Formula & Space group & Method & Remark & Result \\
\hline
K$_{3}$Mn$_{5}$Al$_{2}$TiO$_{16}$ & P$\bar{1}$ & r2SCAN+rVV10 & the magnetic order is undecided & max. atomic moment 3.12 Bohr magnetons; volume magnetization μ$_{0M}$ 0.29 T; FM stabilisation energy against the most favourable competing order -24 meV per magnetic atom \\
TiCo$_{5}$Bi & Pmmn & r2SCAN & the magnetic order is undecided & max. atomic moment 1.95 Bohr magnetons; volume magnetization μ$_{0M}$ 0.79 T; Fermi-level spin polarization magnitude 47 %; FM stabilisation energy against the most favourable competing order 0.0 meV per magnetic atom \\
TiTa$_{2}$AgZnSn$_{2}$Ge & P4 & r2SCAN & - & max. atomic moment 1.01 Bohr magnetons; volume magnetization μ$_{0M}$ 0.01 T; Fermi-level spin polarization magnitude 5 % \\
CoTa2S6 & P-1 & r2SCAN+rVV10 & - & max. atomic moment 1.04 Bohr magnetons; volume magnetization μ$_{0M}$ 0.00 T; FM stabilisation energy against the most favourable competing order -5 meV per magnetic atom \\
Y$_{2}$Cr$_{3}$S$_{12}$ & P$\bar{1}$ & HSE06 & - & max. atomic moment 2.84 Bohr magnetons; volume magnetization μ$_{0M}$ 0.00 T; FM stabilisation energy against the most favourable competing order -9 meV per magnetic atom \\
Na$_{2}$MnCr$_{2}$Se$_{6}$ & C2/m & r2SCAN & the magnetic order is undecided & max. atomic moment 3.38 Bohr magnetons; volume magnetization μ$_{0M}$ 0.43 T; FM stabilisation energy against the most favourable competing order 0.0 meV per magnetic atom \\
Ta$_{2}$NiO$_{4}$Se$_{2}$ & Amm2 & r2SCAN+rVV10 & - & max. atomic moment 1.24 Bohr magnetons; volume magnetization μ$_{0M}$ 0.00 T; FM stabilisation energy against the most favourable competing order -88.8 meV per magnetic atom \\
NbFe$_{6}$Al$_{5}$ & P2/m & r2SCAN & - & max. atomic moment 2.24 Bohr magnetons; volume magnetization μ$_{0M}$ 0.00 T; Fermi-level spin polarization magnitude 0.00 %; FM stabilisation energy against the most favourable competing order -22 meV per magnetic atom \\
VPdAu & Ama2 & r2SCAN & - & max. atomic moment 1.96 Bohr magnetons; volume magnetization μ$_{0M}$ 0.00 T; Fermi-level spin polarization magnitude 0.00 %; FM stabilisation energy against the most favourable competing order -153.5 meV per magnetic atom \\
Cr$_{2}$Si & Immm & r2SCAN & - & max. atomic moment 2.22 Bohr magnetons; volume magnetization μ$_{0M}$ 0.53 T; Fermi-level spin polarization magnitude 37 % \\
Cu$_{2}$Co$_{5}$O$_{8}$ & P$\bar{3}$m1 & r2SCAN+U & - & max. atomic moment 2.10 Bohr magnetons; volume magnetization μ$_{0M}$ 0.38 T; Fermi-level spin polarization magnitude 100 %; FM stabilisation energy against the most favourable competing order 174.5 meV per magnetic atom \\
Ti$_{2}$RuSi & Fm$\bar{3}$m & r2SCAN & - & max. atomic moment 0.68 Bohr magnetons; volume magnetization μ$_{0M}$ 0.00 T; Fermi-level spin polarization magnitude 0.00 %; FM stabilisation energy against the most favourable competing order -18 meV per magnetic atom \\